Computed values

Co4Pd3 (Immm) was studied in PBEsol, where its polycrystalline longitudinal elastic wave velocity v_l equals 5.531 km/s, its transverse sound velocity v_t of the polycrystalline aggregate equals 2.772 km/s and its elastic Debye temperature θ_D equals 400.1 K.